Calculated properties

* rhombohedral YOF (space group #166), element: O, hole: whole: r2SCAN, with a whole hole O K-edge E_0 (first inflection, FCH) 532.0 eV, position of the first O K-edge XANES peak (full core hole) 532.5 eV, X-ray absorption cross section at the first maximum of the oxygen K edge in the full-core-hole approximation 1.050 Mb, energy of the strongest O K-edge peak (full core hole) 536.3 eV
* Co8TaTi3 (space group #160): DFT-r2SCAN atomic volume 12.5 Å³/atom
* Pt3Ce3Sb4 (space group #220): AMSET without the carriers' screening of phonons (r2SCAN's bands fitted to HSE06's, with spin-orbit coupling) electron mobility at 600 K (AMSET) 6 cm²/Vs, (S²σ)_max (n-type, T = 600 K, AMSET) 7.6 μW/(cm K²), Seebeck coefficient calculated with AMSET at 600 K and an electron concentration of 10¹⁹ cm⁻³ -117 μV/K, maximum figure of merit zT under electron doping at 600 K using an assumed lattice thermal conductivity 0.41, AMSET electron mobility along the second-best axis at 600 K 6 cm²/Vs, electron POP scattering rate at 600 K (undoped crystal) 32.1 per ps
* Be3Pd2Rh (space group #164), (10-13) surface plane: DFT-r2SCAN E_surf 2.35 J/m2